Computed values

a single Cu adatom at an A-type step on Cu(111) with Ti in every other edge site was studied in transition-state theory on PBEsol (remark: the same calculation in r2SCAN+rVV10 missed its lab check on barriers; the added element's arrangement is assumed), where its rate per path of descending the step by a hop (25 °C) equals 7000 s⁻¹, its rate per path of descending the step by a hop (100 °C) equals 380000 s⁻¹, its rate per path of descending the step by a hop (250 °C) equals 3.5e+07 s⁻¹ and its rate per path of descending the step by a hop (400 °C) equals 4.4e+08 s⁻¹.

Within transition-state theory on PBEsol with r2SCAN+rVV10's prefactor, an adsorbed Cu monomer at a type-B step (triangular microfacet) on Ir(111) (remark: the same calculation in r2SCAN+rVV10 missed its lab check on barriers) is found to have a rate per path of descending the step by a hop (25 °C) of 340000 s⁻¹, a rate per path of descending the step by a hop (100 °C) of 8e+06 s⁻¹, a rate per path of descending the step by a hop (250 °C) of 2.9e+08 s⁻¹ and a rate per path of descending the step by a hop (400 °C) of 2.2e+09 s⁻¹.

Within transition-state theory on PBEsol, an isolated Ru adatom at the A-type step (square microfacet) of Ru(0001), with every third edge site occupied by Ag (remark: the same calculation in r2SCAN+rVV10 missed its lab check on barriers; the adatom is metastable, as it's lower once it enters or rearranges the surface; the added element's arrangement is assumed) is found to have a rate per path of descending the step by a hop (25 °C) of 7.2e-06 s⁻¹, a rate per path of descending the step by a hop (100 °C) of 0.027 s⁻¹, a rate per path of descending the step by a hop (250 °C) of 310 s⁻¹ and a rate per path of descending the step by a hop (400 °C) of 56000 s⁻¹.

Within transition-state theory on r2SCAN+rVV10, a single Mo adatom at a close-packed step, with Sn in every second site of its edge, of Mo(110) (remark: this method missed its lab check on barriers; the adatom is metastable, as it's lower once it enters or rearranges the surface; the slab's magnetism may be an artefact; the added element's arrangement is assumed) is found to have a rate per path of descending the step by a hop (25 °C) of 1.2e-20 s⁻¹, a rate per path of descending the step by a hop (100 °C) of 4.3e-14 s⁻¹, a rate per path of descending the step by a hop (250 °C) of 1.3e-06 s⁻¹ and a rate per path of descending the step by a hop (400 °C) of 0.018 s⁻¹.

a single Rh adatom at a B-type step on Rh(111) with Si in every other edge site was studied in transition-state theory on r2SCAN+rVV10 with PBEsol's prefactor (remark: this method missed its lab check on barriers; the slab's magnetism may be an artefact; the added element's arrangement is assumed), where its rate per path of descending the step by a hop (25 °C) equals 6.4e+06 s⁻¹, its rate per path of descending the step by a hop (100 °C) equals 8e+07 s⁻¹, its rate per path of descending the step by a hop (250 °C) equals 1.4e+09 s⁻¹ and its rate per path of descending the step by a hop (400 °C) equals 7.1e+09 s⁻¹.